Calculated properties

We ran DFT-r2SCAN on ordered In0.5Ga0.5P0.5As0.5 (Pm) and found that its calculated minimum direct band gap is 0.720 eV.

When B3As2Sb (I-4m2) (+1% isotropic strain within the (001) plane) is calculated with DFT-r2SCAN, the calculated minimum direct band gap is 0.975 eV.

When BaAgAuF6 (C2) (sheared by +6.75% between the [001] and [010] axes) is calculated with DFT-HSE06, the calculated minimum direct band gap is 2.745 eV, the E(ε) − E(0) is -0.225 meV atom⁻¹ and the shear component of the stress tensor is -0.058 GPa.

When ordered Ba0.5Sr0.5SeO3 (R-3) (uniaxial ε_[1-100] = +1.5%, ε_⊥ = 0) is calculated with r²SCANh, the calculated minimum direct band gap is 5.766 eV.